Computed values

an O vacancy near the interface of orthorhombic HfO2(100) on amorphous Al2O3, 2.8 Å into the orthorhombic HfO2 from interface 2, at a site bonded to 4 Hf; HSE06 hybrid DFT (remark: one site in one model); total spin magnetic moment (q = -1) 1 Bohr magnetons; shortest Hf-Hf distance across the vacancy in charge state -1 3.12 Å; largest Hirshfeld atomic magnetic moment, on Hf, in charge state -1 0.23 Bohr magnetons
amorphous Ga-Zn oxide (Ga:Zn = 1:5), Zn atom (bonded to 3 O and 1 H; to 4 O without the defect; 1.86 Å from the defect) at an O vacancy holding two H (charge +2; as one H on metal and a hydroxyl; the missing O was bonded to 1 Ga and 3 Zn; nearest metals Ga at 1.8 Å, Zn at 1.9 Å, Zn at 2.5 Å, Ga at 3.2 Å and Zn at 3.2 Å); r2SCAN meta-GGA (remark: such values missed their lab check; a learned potential made the glass); C_Q(⁶⁷Zn) -35.4 MHz; quadrupolar asymmetry parameter ηQ 0.36